DFT results

At the PBE0-D3(BJ)//ωB97X-D3(BJ) level, the fragmentation of an isolated Mg(SiH₃)Cl molecule into MgCl⁻ and SiH₃ upon electron attachment (remark: not checked against measurements) shows a thermodynamic threshold (T = 0 K) of 0.93 eV.